Crystal, System, Theory, Remark, ⟨d⟩ of the stretching bonds [angstrom]
a-InGaZnO4 (6.9 OH/nm²), "band of the Si-H stretch of SiH2 bonded to N and O (the higher in wavenumber of 2 such; one mode per cell) at the reacting site before the step O-SiH2(NEt2)* + H2O → O-SiH2(OH)* + HNEt2 (earlier: SiH2(NEt2)2 binds at O-H and loses NEt2 as HNEt2), 1.2 nm² per periodic cell", rev-vdW-DF2, "one small patch, and a learned potential made the glass", 1.496